Computed values

MgNi2Al (No. 225)
functional: r²SCAN, Reuss's bound at 300 K
bulk modulus (Reuss bound) at 300 K calculated with r²SCAN: 128.4 GPa

Ca6ZrO8 (No. 225)
functional: r²SCAN, Reuss's bound at 300 K
bulk modulus (Reuss bound) at 300 K calculated with r²SCAN: 102.8 GPa

CaIrSi3 (No. 107)
functional: r²SCAN, Reuss's bound at 300 K
bulk modulus (Reuss bound) at 300 K calculated with r²SCAN: 111.8 GPa

Li6BeO4 (No. 15)
functional: r²SCAN, Reuss's bound at 300 K
bulk modulus (Reuss bound) at 300 K calculated with r²SCAN: 73.4 GPa

ScSnSbO6 (No. 65)
functional: r²SCAN, Reuss's bound at 300 K
bulk modulus (Reuss bound) at 300 K calculated with r²SCAN: 183.2 GPa

NiP (No. 225)
functional: r²SCAN, Reuss's bound at 300 K
bulk modulus (Reuss bound) at 300 K calculated with r²SCAN: 58.2 GPa

ScAl3Se6 (No. 163)
functional: r²SCAN, Reuss's bound at 300 K
bulk modulus (Reuss bound) at 300 K calculated with r²SCAN: 12.6 GPa

GdTa7O19 (No. 188)
functional: r²SCAN, Reuss's bound at 300 K
bulk modulus (Reuss bound) at 300 K calculated with r²SCAN: 198.2 GPa

K4ZnSeS2 (No. 2)
functional: r²SCAN, Reuss's bound at 300 K
bulk modulus (Reuss bound) at 300 K calculated with r²SCAN: 17.2 GPa

zincblende MnS
functional: r²SCAN, Reuss's bound at 300 K
bulk modulus (Reuss bound) at 300 K calculated with r²SCAN: 59.1 GPa
experiment: MnS (alabandite, Fm-3m): bulk modulus 72 GPa (powder, isothermal, static compression)

Y2B5 (P21/c)
functional: r²SCAN, Reuss's bound at 300 K
bulk modulus (Reuss bound) at 300 K calculated with r²SCAN: 123.7 GPa

Co2VSb (Fm-3m)
functional: r²SCAN, Reuss's bound at 300 K
bulk modulus (Reuss bound) at 300 K calculated with r²SCAN: 179.1 GPa

LaAgO2 (No. 194)
functional: r²SCAN, Reuss's bound at 300 K
bulk modulus (Reuss bound) at 300 K calculated with r²SCAN: 96.5 GPa

GaTi3N2 (No. 194)
functional: r²SCAN, Reuss's bound at 300 K
bulk modulus (Reuss bound) at 300 K calculated with r²SCAN: 187.4 GPa

Co4RhIr (No. 123)
functional: r²SCAN, Reuss's bound at 300 K
bulk modulus (Reuss bound) at 300 K calculated with r²SCAN: 217.3 GPa

Lu3Au3Sb4 (No. 220)
functional: r²SCAN, Reuss's bound at 300 K
bulk modulus (Reuss bound) at 300 K calculated with r²SCAN: 85.5 GPa